{"formula": "BiSnSbO₆", "sg": "P312", "xc": "DFT-r2SCAN", "average energy of the polar LO modes [meV]": 54, "clamped-ion dielectric constant ε_∞ for polaron modeling": 4.68, "static relative permittivity ε_s entering the polaron model": 23.7}
{"formula": "Be₃WN₄", "sg": "P4̄3m", "xc": "DFT-r2SCAN", "average energy of the polar LO modes [meV]": 111, "clamped-ion dielectric constant ε_∞ for polaron modeling": 5.82, "static relative permittivity ε_s entering the polaron model": 12.1}
{"formula": "Ba4InSb3O12", "sg": "I41/amd", "xc": "r²SCAN+rVV10", "average energy of the polar LO modes [meV]": 53, "static relative permittivity ε_s entering the polaron model": 32.3}